Li6LaYSb4 (space group P2/m) by GGA-PBE -> average distance from the Sb site to its 10 nearest neighbors 3.046 Å